TASK gives the (110) surface of MgSbSe<sub>2</sub>Br [C2/m, no. 12] (11.3 Å film) a CBM depth below vacuum of 3.70 eV.
PBEsol predicts that the (11-20) surface of ZnNbF<sub>6</sub> [R-3, no. 148] (10.5 Å film) has a CBM depth below vacuum of 4.16 eV.